ωB97X-D3(BJ) predicts that the transition state of the gas-phase ligand exchange CuI + SiH2Cl2 → CuCl + SiH2ClI (singlet path) has a distance between the Si and I atoms of the bond being made of 3.32 Å and a BO_Mayer(Si–I) of the forming bond of 0.20. ωB97X-D3(BJ) predicts that the reactant complex of the gas-phase ligand exchange MoO2I2 + SiH3N(CH3)2 → MoO2(N(CH3)2)I + SiH3I (multiplicity = 1) has a silicon–iodine distance for the bond that the reaction forms of 3.39 Å and a Mayer bond order (MBO) of the Si–I bond created during the reaction of 0.07. ωB97X-D3(BJ) predicts that the NbI5 + SiH2Cl2 → NbClI4 + SiH2ClI ligand-exchange transition state in the gas phase (reaction path with 2S+1 = 1) has a distance between the Si and I atoms of the bond being made of 2.72 Å and a BO_Mayer(Si–I) of the forming bond of 0.64. ωB97X-D3(BJ) predicts that the gas-phase protolysis Si(CH3)3(N(CH3)2) + HI → SiI(CH3)2(N(CH3)2) + CH4 has a length of the newly formed Si–I bond in the first product of 2.47 Å, a Mayer bond order (MBO) of the newly formed Si–I bond in the first product of 1.05, a Hirshfeld partial charge on the Si atom of the first product of 0.37 e, a new H–C bond length in the second product of 1.10 Å and a H-C Mayer BO (bond formed, product 2) of 1.00. PBE0-D3(BJ) predicts that gaseous SiI(OMe)3 has an interatomic distance between the central silicon atom and the iodine atom of the ligand of 2.460 Å, an interatomic distance between the central silicon atom and the oxygen atom of the ligand of 1.614 Å, a q_IAO of the central Si of 1.56 e and a Bader charge of the central Si atom of 3.08 e. ωB97X-D3(BJ) gives the transition state of the gas-phase ligand exchange MoO2I2 + SiH2Cl2 → MoH(O)2I + SiHCl2I (singlet path) a distance between the Si and I atoms of the bond being made of 2.49 Å and a BO_Mayer(Si–I) of the forming bond of 0.92. ωB97X-D3(BJ) gives the TaI5 + Si2H6 → TaHI4 + SiH3SiH2I ligand-exchange transition state in the gas phase (reaction path with 2S+1 = 1) a distance between the Si and I atoms of the bond being made of 2.64 Å and a BO_Mayer(Si–I) of the forming bond of 0.70. ωB97X-D3(BJ) predicts that the transition state of the gas-phase silylation TiI4 + Si2Cl6 → Ti(SiCl3)I3 + SiCl3I (singlet path) has a distance between the Si and I atoms of the bond being made of 2.60 Å and a BO_Mayer(Si–I) of the forming bond of 0.76. ωB97X-D3(BJ) predicts that the TaI5 + SiH2Cl2 → TaClI4 + SiH2ClI ligand-exchange transition state in the gas phase (reaction path with 2S+1 = 1) has a distance between the Si and I atoms of the bond being made of 2.73 Å and a BO_Mayer(Si–I) of the forming bond of 0.63.